| crystal | space group | case | theory | frequency below which heat is carried in 100 nm grains (50%) [cm-1] | frequency below which heat is carried in 100 nm grains (90%) [cm-1] |
|---|---|---|---|---|---|
| CdBeSe2 | Pmc21 | at 300 K | DFT (r2SCAN) | 56 | 154 |
| Ca5Te4Se | Immm | T = 300 K | r2SCAN+rVV10 | 65 | 99 |
| Sr2MgRhO6 | I4/m | T = 300 K | DFT (r2SCAN) | 116 | 554 |
| ThTi2O6 | C2/c | T = 300 K | DFT (r2SCAN) | 69 | 293 |
| Ba2CaCr2O6 | I4/mmm | T = 600 K | r2SCAN+U | 81 | 334 |
| Cd2(SeO3)F2 | Pnma | T = 300 K | DFT (r2SCAN) | 40 | 173 |
| Mg2Al3TiS8 | R-3m | T = 600 K | DFT (r2SCAN) | 80 | 237 |
| Ni2MnSnO6 | R3 | T = 600 K | r2SCAN+U | 97 | 221 |